Crystal & Case & Functional & Remark & Result \\
\hline
amorphous multicomponent oxide with In, Ga and Zn cations in a mole ratio of 2:1:3 & O atom (neighbours Ga at 1.84 Å (which has 4 O), Zn at 2.01 Å (3 O), Zn at 2.07 Å (4 O), In at 2.23 Å (6 O); 2.29 Å from the defect) at an O vacancy (charge +2; the missing O was bonded to 1 Ga and 2 Zn; nearest metals Zn at 2.0 Å, Ga at 2.4 Å, Zn at 2.7 Å, Zn at 2.8 Å and Ga at 3.3 Å), 1 eV broadening, energy scale calibrated to ZnO's measured peak & r2SCAN with a full core hole & not checked against measurements; a learned potential made the glass; includes a lasting rearrangement of the glass & O K-edge XAS peak cross-section (1st of 2 peaks) 1.01 Mb; X-ray absorption cross-section σ at the 2nd of 2 O K-edge peaks 1.08 Mb \\
amorphous multicomponent oxide with In, Ga and Zn cations in a mole ratio of 3:2:1 & O atom (of a hydroxyl; neighbours Ga at 1.97 Å (which has 5 O), In at 2.22 Å (6 O), In at 2.47 Å (6 O); H at 0.975 Å; 0.97 Å from the defect) at interstitial H (charge +1; as a hydroxyl; nearest metals Ga at 2.4 Å, In at 2.6 Å, Ga at 2.7 Å, Ga at 2.7 Å and In at 3.2 Å), 1 eV broadening, energy scale calibrated to ZnO's measured peak & r2SCAN with a full core hole & not checked against measurements; a learned potential made the glass & O K-edge XAS peak cross-section (1st of 2 peaks) 1.25 Mb; X-ray absorption cross-section σ at the 2nd of 2 O K-edge peaks 0.89 Mb \\
non-crystalline In-Ga oxide of metal composition In:Ga = 2:1 & O atom (neighbours Ga at 1.91 Å (which has 4 O), In at 2.12 Å (5 O), In at 2.21 Å (5 O), In at 2.31 Å (6 O); 2.32 Å from the defect) at an O vacancy (charge 0; the missing O was bonded to 4 In; nearest metals In at 1.7 Å, In at 1.9 Å, In at 2.3 Å, In at 2.4 Å and Ga at 3.5 Å), 1 eV broadening, energy scale calibrated to ZnO's measured peak & r2SCAN with half a core hole & not checked against measurements; a learned potential made the glass; it may ionize in a larger cell & O K-edge XAS peak cross-section (1st of 3 peaks) 0.98 Mb; X-ray absorption cross-section σ at the 2nd of 3 O K-edge peaks 0.96 Mb; absolute height of the 3rd of 3 oxygen K-edge absorption peaks 0.48 Mb \\
amorphous multicomponent oxide with In, Ga and Zn cations in a mole ratio of 2:1:1 & O atom (neighbours Ga at 1.80 Å (which has 4 O), Zn at 2.07 Å (5 O), In at 2.12 Å (5 O)), defect-free, quenched sample 6, 1 eV broadening, energy scale calibrated to ZnO's measured peak & LAK with a full core hole on r2SCAN geometries & not checked against measurements; a learned potential made the glass & O K-edge XAS peak cross-section (1st of 2 peaks) 1.20 Mb; X-ray absorption cross-section σ at the 2nd of 2 O K-edge peaks 0.70 Mb \\
amorphous Ga-Zn oxide (Ga:Zn = 1:1) & O atom (of a hydroxyl; neighbours Ga at 1.98 Å (which has 5 O), Zn at 2.08 Å (5 O), Zn at 2.25 Å (5 O); H at 0.983 Å; 0.98 Å from the defect) at interstitial H (charge +1; as a hydroxyl; nearest metals Zn at 2.5 Å, Ga at 2.5 Å, Zn at 2.5 Å, Zn at 2.6 Å and Ga at 2.8 Å), 1 eV broadening, energy scale calibrated to ZnO's measured peak & r2SCAN with half a core hole & not checked against measurements; a learned potential made the glass; includes a lasting rearrangement of the glass & O K-edge XAS peak cross-section (1st of 3 peaks) 1.09 Mb; X-ray absorption cross-section σ at the 2nd of 3 O K-edge peaks 1.20 Mb; absolute height of the 3rd of 3 oxygen K-edge absorption peaks 1.03 Mb \\
amorphous In-Zn oxide (In:Zn = 2:1) & O atom (neighbours In at 2.04 Å (which has 5 O), In at 2.09 Å (6 O), In at 2.12 Å (5 O)), defect-free, quenched sample 3, rearranged to a lower form, 1 eV broadening, energy scale calibrated to ZnO's measured peak & LAK with a full core hole on r2SCAN geometries & not checked against measurements; a learned potential made the glass & O K-edge XAS peak cross-section (1st of 3 peaks) 1.01 Mb; X-ray absorption cross-section σ at the 2nd of 3 O K-edge peaks 0.58 Mb; absolute height of the 3rd of 3 oxygen K-edge absorption peaks 0.60 Mb \\
amorphous In-Ga oxide (In:Ga = 1:1) & O atom (neighbours Ga at 1.82 Å (which has 4 O), Ga at 1.86 Å (5 O), In at 2.09 Å (5 O)), defect-free, quenched sample 6, 1 eV broadening, energy scale calibrated to ZnO's measured peak & LAK with a full core hole on r2SCAN geometries & not checked against measurements; a learned potential made the glass & O K-edge XAS peak cross-section (1st of 3 peaks) 1.36 Mb; X-ray absorption cross-section σ at the 2nd of 3 O K-edge peaks 1.05 Mb; absolute height of the 3rd of 3 oxygen K-edge absorption peaks 0.30 Mb \\
non-crystalline In-Zn oxide of metal composition In:Zn = 5:1 & O atom (neighbours In at 2.14 Å (which has 4 O), In at 2.21 Å (6 O), Zn at 2.28 Å (4 O), In at 2.33 Å (5 O)), defect-free, quenched sample 7, rearranged to a lower form, 1 eV broadening, energy scale calibrated to ZnO's measured peak & LAK with a full core hole on r2SCAN geometries & not checked against measurements; a learned potential made the glass & O K-edge XAS peak cross-section (1st of 3 peaks) 0.99 Mb; X-ray absorption cross-section σ at the 2nd of 3 O K-edge peaks 0.63 Mb; absolute height of the 3rd of 3 oxygen K-edge absorption peaks 0.50 Mb \\